DFT results

crystal	space group	case	theory	remark	result
(110) surface of silicon with every outermost atom terminated by a single hydrogen atom	-	etch step (*Si)(*SiH)Si(OH)2 + HF(g) → (*Si)SiF(OH)2 + *SiH2 (HF breaking the Si-Si chain bond; once the site has reacted with 1 H2O), 1.25 nm² surface cell	r2SCAN+rVV10	-	Si-F distance at the transition state (a bond that the reaction forms) 1.99 Å; Si-H distance at the transition state (a bond that the reaction forms) 1.81 Å; fluorine–hydrogen separation in the transition state for the bond that breaks 1.15 Å; TS bond distance of the Si–Si bond cleaved in the reaction 2.75 Å; lower bound on the wavenumber of the unstable (imaginary) mode at the TS 820 cm⁻¹
α-Al2O3	R-3c	vacancy-Hf pair (V_{O}–Hf_{Al}), charge 0, spin 1/2, about C1 symmetry, nucleus: O with 4 Al at 1.84 to 1.98 Å, 3.15 Å from the atom with the most spin	HSE	-	integrated p spin density inside the atomic PAW sphere 0.015 electrons
hexagonal La2O3	P-3m1	La-site Ge, charge -2, spin 1/2, about C1 symmetry, nucleus: La with 7 O at 2.34 to 2.88 Å and 1 Ge at 3.25 Å, 3.25 Å from the atom with the most spin	PBEsol on HSE06 geometries	this charge is never the stable one	Voronoi spin population of the atom 0.020 electrons
cubic Y2O3	Ia-3	Hf on Y's site next to Hf on Y's site, charge -1, spin 1/2, on the Y site with 6 O at a mean 2.28 Å and the Y site with 6 O at a mean 2.28 Å, about C1 symmetry, nucleus: Hf with 5 O at 2.07 to 2.26 Å, part of the defect, 3.88 Å from the atom with the most spin	PBEsol on HSE06 geometries	hardly checked against measurements for such a metal; the isotropic part lacks core polarization	¹⁷⁷Hf isotropic hyperfine parameter a_iso 0.58 MHz; ¹⁷⁷Hf anisotropic hyperfine parameter b (A∥ = a + 2b) 0.57 MHz
hafnium oxide (HfO2)	Pca2_1	N-C pair (N_{O}–C_{O}), charge 0, at a 4-fold site of O, C1 symmetry, atom: the defect's C, with 1 N, 4 Hf and 2 O as neighbours	r²SCAN	-	highest single-atom vibrational wavenumber with all other atoms frozen 785 cm⁻¹; middle principal Einstein frequency of the atom with the rest of the lattice held fixed 703 cm⁻¹; Einstein wavenumber along the softest principal axis (all other atoms fixed) 468 cm⁻¹
dissociation of adsorbed TaF5 into adsorbed TaF4 and F on the I-covered, Si-terminated TaSi2(10-12) surface (6.5 I nm⁻²)	-	surface cell area 1.53 nm²	r2SCAN+rVV10//rev-vdW-DF2	the same calculation in rev-vdW-DF2 missed its lab check on clean surfaces' barriers; the search may have missed a lower arrangement of the layer	TS energy vs. gas-phase reactant 0.98 eV
bixbyite Sc2O3	-	F-F pair (F_{O}–F_{O}), most stable geometry for each charge state	DD-r2SCAN	not checked against measurements	relaxation volume in charge state -1 with the Fermi level at the valence band maximum 7.3 Å³; relaxation volume for q = -1, EF at the CBM 6.0 Å³
product complex for the gas-phase ligand-exchange reaction Ti(CH3)3F + Al(CH3)3 → Ti(CH3)4 + Al(CH3)2F	-	total electron spin 0	ωB97X-D3(BJ)	-	entropy minus the summed entropies of the isolated reactants, all at 1 bar and 298 K -190.1 J/(mol K); q_Hirshfeld (first reactant fragment) 0.05 e